Simulation summary

V_As–F complex near the interface of Al2O3 with Ga-terminated GaAs(001), 1.7 Å into the GaAs from interface 1, the upper cation-terminated (001) face of GaAs against Al2O3 by HSE06 hybrid DFT (remark: one site in one model; the defect moves or rebonds away from this site; includes a wider rearrangement of the stack; a lower state of another sort isn't counted; not checked against measurements) => binding energy of F relative to a free F atom (positive if bound), charge state +1 before and after binding 4.09 eV, binding energy of F in the p-type limit (EF at the GaAs VBM, free-atom reference, positive if bound) 4.82 eV
Ge dangling bond (backed by three Si) with added F near the interface of SiO2 on relaxed Si0.75Ge0.25(001), 0.6 Å into the Si0.75Ge0.25 from interface 2 by r2SCAN meta-GGA (remark: one site in one model; the site was built around H, so may be tight; a lower structure may be missing; not checked against measurements) => binding energy of F relative to a free F atom (positive if bound), charge state 0 before and after binding 4.91 eV, binding energy of F in the p-type limit (EF at the Si0.75Ge0.25 VBM, free-atom reference, positive if bound) 4.91 eV, binding energy with respect to free atomic fluorine for a mid-gap Fermi level in Si0.75Ge0.25 (positive means favourable) 4.64 eV, E_bind(F) (isolated-atom reference, exothermic positive, EF = E_CBM of Si0.75Ge0.25) 4.31 eV